Calculated properties

PBE+D3(BJ) run on (11-20) MgGeN2 surface (P3m1), 6.5 Å film finished: electron affinity = 3.93 eV
GGA-PBE run on (110) TaNbC2 surface (P4/mmm), 8.9 Å film (remark: doubtful) finished: density of states within about 0.2 eV of the Fermi level = 0.417 states/eV per atom
GGA-PBEsol run on RbKRhF6 (F-43m), neutral Rb monovacancy, 36-atom cell finished: net spin moment of the cell = 4.999 μB, largest spin moment on one atom = 0.818 μB
GGA-PBE run on Cu2NiSn (Cmcm), (001) surface, 6.5 Å film finished: work function = 4.50 eV
GGA-PBE run on Ca2Al3As3 (P4mm), neutral Al monovacancy (10-fold site), 32-atom cell finished: density of states within about 0.4 eV of the Fermi level = 0.294 states/eV per atom
GGA-PBE run on TaNbGa6 (C2/m), neutral Ga monovacancy (next to 8 Ga, 2 Nb and 2 Ta), 24-atom cell finished: mean outward shift of the defect site's first shell of neighbours = -0.055 Å, largest shift of a host atom = 0.128 Å
r²SCAN run on β-Ti3Au (Pm-3n), neutral Au vacancy, 32-atom cell, Au-rich finished: defect formation energy = 4.55 eV
GFN1-xTB (tight binding) run on SnGe3 (Fmm2) finished: volume = 27.3 Å³/atom